BeHgZnTe3 (Cm), (010) slab, d_slab = 4.3 Å | PBE+D3(BJ) | ionisation energy: 5.26 eV
TaGeC2 (P63mc), (10-10) surface, 11.3 Å film | r2SCAN+rVV10 | workfunction: 4.77 eV
Cs2MgZnF6 (Fm-3m) | LDA | electron band mass: 0.47 m₀
AlBN2 (P3m1), (11-20) slab, d_slab = 7.1 Å | PBEsol+D3(BJ) | calculated minimum direct energy gap: 2.499 eV
Cd2TeSe (P-4m2) | PBE | atomic volume: 32.9 Å^3/atom
TiTaAl4 (Amm2), Ga dopant on an Al site (Ga_Al) (site 3 of 4), 1 in every 24 substituted | r²SCAN (remark: doubtful: it includes the strain energy of another functional's geometry) | energy of substitution: 0.15 eV
Sn3PbSe3S (P4/mmm) | r²SCAN | atomic volume: 27.1 Å^3/atom
CsCl-type FeCo, (110) slab, d_slab = 16.1 Å | PBE | magnetization M: 2.27 μB per atom
CuAu-ordered Ga2SbAs | RPBE (remark: doubtful: it includes the strain energy of another functional's geometry) | ΔE_mix vs. F-43m GaAs and F-43m GaSb: 27.93 meV atom⁻¹
LiYGa4 (P-6m2), Hf dopant on an Y site (Hf_Y), dopant: Hf, 25% | rev-vdW-DF2 (remark: doubtful) | electronic density of states near the Fermi level (within about 0.4 eV): 0.223 states/eV per atom
SrPd2As2 (I4/mmm), (100) surface, 4.4 Å film | PBEsol | workfunction: 3.86 eV
Al4P3As (R3m), Se dopant on a P site (Se_P) (site 2 of 3), 1 in every 12 substituted | PBE+D4 (remark: doubtful: it includes the strain energy of another functional's geometry) | energy of substitution: 0.67 eV
Ga4Te3Se (P3m1) | PBE+D3(BJ) | unit-cell edge length a: 4.014 Å | c-axis lattice parameter: 16.45 Å
TiBr2Cl2 (P2) | PBE+D3(BJ) | density ρ: 3.399 g/cm^3 | mean nearest-neighbour distance: 2.338 Å | unit-cell edge length a: 6.075 Å | unit-cell parameter b: 7.445 Å | c-axis lattice parameter: 6.238 Å | lattice angle β of the conventional cell: 105.3 °
LuScTaNbO8 (P2) | MACE-MPA-0 (machine-learned potential) | atomic volume: 12.4 Å^3/atom
LaScTa2O8 (Cm) | SevenNet-l3i5 (machine-learned potential) | E_form: -3.15 eV/atom
PdSe2 (Pbca), neutral Pd-on-Se antisite, 24-atom cell | r2SCAN+rVV10 | mean radial shift ⟨Δr⟩ of the defect's first neighbours (negative if inward): 0.037 Å | maximum host-atom displacement Δr_max: 0.168 Å
GaAlPSb (R3m), (11-20) slab, d_slab = 4.1 Å | PBE | CBM depth below vacuum: 3.66 eV
Th2Ag (I4/mcm), (101) slab, d_slab = 6.8 Å | PBEsol | electronic density of states near the Fermi level (within about 0.2 eV): 1.514 states/eV per atom
TaNbMoP3 (Amm2) | r²SCAN | atomic volume: 15.4 Å^3/atom
Mg6As2PBr3 (R32) | TPSS | atomic volume: 25.8 Å^3/atom
Cu5Ag3 (I4/mmm) | PET-MAD-S 1.6 (machine-learned potential) | Voigt–Reuss–Hill shear modulus: 45.69 GPa | modulus of elasticity (Hill average): 121.2 GPa | maximum phonon frequency at Γ (simulation cell): 235.9 cm⁻¹ | Poisson's ratio ν_H in the Hill approximation: 0.326 | isotropic aggregate V_P: 4.274 km/s | transverse acoustic velocity v_T in polycrystalline form: 2.172 km/s
GeSiCSn (P3m1), (11-20) slab, d_slab = 5.6 Å | PBEsol | workfunction: 4.96 eV
NiAs-type CrSb, (11-20) slab, d_slab = 3.9 Å | LDA | workfunction: 5.21 eV